PBE+D3(BJ) run on Ga3SeS2 (space group No. 12), ultrathin sheet, number of layers: 1 finished: theoretical Eg = 2.21 eV